Computed values

reduced-density amorphous InGaZnO$_4$ (ρ = 4.75 g cm⁻³), O atom (bonded to 2 In and 1 Zn; 2.17 Å from the defect) at an O vacancy (charge +2; the missing O was bonded to 3 In and 1 Ga; nearest metals In at 2.0 Å, Ga at 2.2 Å, In at 2.4 Å, In at 2.8 Å and Zn at 3.5 Å) / HSE06 on r2SCAN geometries (remark: such values missed their lab check; a learned potential made the glass) / ¹⁷O quadrupole coupling C_Q (eQV_zz/h): 4.97 MHz
gas-phase dissociative ionization e⁻ + Ir(MeCp)(C4H6) → Ir(MeCp) + 1,3-C4H6⁺ + 2 e⁻, ligand: butadiene / B2GP-PLYP-D3(BJ)//ωB97X-D3(BJ) (remark: not checked against measurements) / E$_{th}$ (thermochemical, 0 K): 13.87 eV